First-principles data

| Crystal | Case | Functional | Remark | EB(Zn 2p3/2) (adsorbate-free surface E_vac = 0, calibrated to one experimental line) [eV] |
|---|---|---|---|---|
| fluorinated wurtzite ZnO(10-10), with 11.9 F per nm² | surface Zn atom (bonded to 2 F and O, and to F of the adsorbate; 1.1 Å below the adsorbate-free surface's top heavy atom) beside reacted WF6 (split into F5W (on O and Zn) and F (on Zn)), coverage 0.75 per nm² | r2SCAN ΔSCF on r2SCAN+rVV10 geometries | its lab check passed, but had no case like this; the surface is metastable, as it has a lower form; its calibration, in a metal, may not carry over; other products may be lower | 1028.32 |